rhombohedral Be3Zn2SeTe4 (R3m, no. 160), uniaxial strain ε = -1.5% along [11-20] by DFT (r2SCAN) -> computed band gap 1.6 eV
tetragonal MoAs (P4/nmm, no. 129) by hybrid DFT (HSE06) -> computed band gap 0.0 eV
BaZnAgGe2 (I-4m2) by HISS+SOC -> computed band gap 0.0 eV
Ba2SbH (P4/nmm) by hybrid DFT (HSE06) -> computed band gap 1.2 eV